Simulation summary

Compound  Symmetry  System  Theory  Remark  Quadrupole coupling eQVzz/h of ²⁷Al [MHz]  Field-gradient asymmetry η  Net spin on the atom (in its Voronoi cell) [electrons]  Net s spin on the atom (in its PAW sphere) [electrons]  Net p spin on the atom (in its PAW sphere) [electrons]
wurtzite AlN  P63mc  Y on Al's site next to Zr on Al's site, charge -1, spin 1, about Cs symmetry, nucleus: Al with 4 N at 1.88 to 1.90 Å, 5.41 Å from the atom with the most spin, mean of 2 alike  HSE06  sensitive to the k-mesh  1.71  0.10  0.002  0.001  0.001